DFT results

| Crystal | Symmetry | System | Method | Result |
|---|---|---|---|---|
| monoclinic intermetallic Ta2AgCuAl2 | Pm | W_Ta center (next to 2 Ag, 7 Al, 3 Cu and 4 Ta), 1 of 12 replaced | PBEsol | substitution energy 0.58 eV |
| orthorhombic Co2WSi2 (cobalt tungsten silicide) | Fmmm | - | r²SCAN+rVV10 | electronic density of states near the Fermi level (within about 0.4 eV) 0.647 states/eV per atom |
| rhombohedral Rb3SbF6 | R3 | - | HSE06 | computed largest E_g near the Fermi energy 5.716 eV; computed energy gap between occupied and unoccupied states 5.716 eV |
| tetragonal intermetallic ScPd14Ag | P4/mmm | - | HSE03 | electronic density of states near the Fermi level (within about 0.4 eV) 0.875 states/eV per atom |